ZB gallium(III) arsenide, native arsenic interstitial (As<sub>i</sub>), charge +1, atom: As with 1 Ga at 2.30 Å and 2 As at 2.43 Å, part of the defect | PBEsol ΔSCF on r2SCAN geometries (remark: such values missed their lab check; one k-point can split like atoms by about 0.3 eV) | binding-energy shift of the As 3d photoemission peak from its position in the defect-free material: 0.32 eV